Computed values

a single Zn adatom on bare α-quartz SiO2(0001), closed by siloxane bridges was studied in transition-state theory on rev-vdW-DF2 (remark: the same calculation in r2SCAN+rVV10 missed its lab check on barriers; the prefactor is assumed, and may be tenfold off; only a scale, as the barrier is under 3 kT), where its adatom hop rate per path along the easy diffusion direction at 25 °C equals 3.5e+12 s⁻¹, its adatom hop rate per path along the easy diffusion direction at 100 °C equals 4.9e+12 s⁻¹, its adatom hop rate per path along the easy diffusion direction at 250 °C equals 7.8e+12 s⁻¹ and its adatom hop rate per path along the easy diffusion direction at 400 °C equals 1.1e+13 s⁻¹.